DFT results

[r²SCAN + transition-state theory with a kT/h prefactor] near-interface Si dangling bond (back bonds: 2 Si, 1 O) in HfO2 on Si(001), 0.4 Å into the Si from interface 1, the upper (001) face of Si against HfO2, total charge 0, reaction: Si-H + H′2 → Si-H′ + HH′ (remark: one path at one site in one model; the same calculation in HSE06 missed its lab check): log10 k_f (k_f in s⁻¹, ZPE-corrected) at 125 °C = -12.6, log10 k_f (k_f in s⁻¹, ZPE-corrected) at 400 °C = -1.9